Simulation summary

[GGA-PBEsol] α-cristobalite SiO2(101) with 4.9 single silanols per nm², band of the C-C stretch of CH3 bonded to C (mixed with the rock of CH3 bonded to C; antisymmetric N-C stretch of CH2 bonded to C and N; the 3rd highest in wavenumber of 3 such; one mode per cell) at the reacting site after the step O-H* + SiMe3(NEt2) → O-SiMe2(NEt2)* + CH4, 1.6 nm² cell (remark: not checked against measurements; the product may have lower forms; rough, from few k-points): infrared intensity (per cell, summed over both in-plane directions) = 13 km/mol